Simulation summary

r2SCAN+D3(BJ) gives YZn2SbO6 (R3, rhombohedral) a min. optical phonon freq. at Γ (imag. as negative) of 95.15 cm^-1, a mean high-frequency relative permittivity of 4.034, a polarization-averaged long-wavelength refractive index of 2.009 and a Δn (ne − no) of -0.037.
PET-OMat-S (machine-learned potential) predicts that CaLi2Zn2 intermetallic (I4/mmm, tetragonal) has a min. optical phonon freq. at Γ (imag. as negative) of -69.68 cm^-1.
GGA-PBEsol predicts that Zr6WPt intermetallic (I4/mmm, tetragonal) (-2.4% strain along the [110] axis, no transverse cell relaxation) has a min. optical phonon freq. at Γ (imag. as negative) of 101.4 cm^-1.
PET-OMat-S (machine-learned potential) predicts that FePtCu2 intermetallic (P4mm, tetragonal) (in the FeNiCu2 lattice) has a min. optical phonon freq. at Γ (imag. as negative) of 119.4 cm^-1.
rVV10 predicts that HfZr2S2Se4 (P3m1, trigonal) (ε_biax = -0.75% in the (0001) plane) has a min. optical phonon freq. at Γ (imag. as negative) of 20.40 cm^-1.
vdW-DF2 predicts that CaHOBr (P63mc, hexagonal) has a min. optical phonon freq. at Γ (imag. as negative) of 39.29 cm^-1.
GGA-PBEsol gives MnPd2PtO6 (Cmmm) (+1.5% biaxial strain in the (001) plane) a min. optical phonon freq. at Γ (imag. as negative) of -108.6 cm^-1.
PET-OMAD-S (machine-learned potential) predicts that BaMg3La2 intermetallic (P4/mmm, tetragonal) (-1.5% uniaxial strain parallel to [110]) has a min. optical phonon freq. at Γ (imag. as negative) of 53.41 cm^-1.
SevenNet-l3i5 (machine-learned potential) predicts that Sb3Se2 (R-3m) (-3.6% biaxial strain in the (0001) plane, other dimensions held) has a min. optical phonon freq. at Γ (imag. as negative) of 38.85 cm^-1.
LDA gives VW (Fd-3m) a min. optical phonon freq. at Γ (imag. as negative) of 194.9 cm^-1.
GGA-PBEsol predicts that SrAg3Ga (I4mm) has a min. optical phonon freq. at Γ (imag. as negative) of 11.96 cm^-1.
PET-MAD-S 1.6 (machine-learned potential) gives Hf2Ge (I4/mcm) a min. optical phonon freq. at Γ (imag. as negative) of 82.27 cm^-1.